Simulation summary

## Al5GaPAs2Sb3 (space group Cm)
DFT (LDA) results
remark: doubtful: it includes the strain energy of another functional's geometry
energy of mixing from Ga6PAs2Sb3 and Al6PAs2Sb3 in the Cm structure: 9.083 meV/atom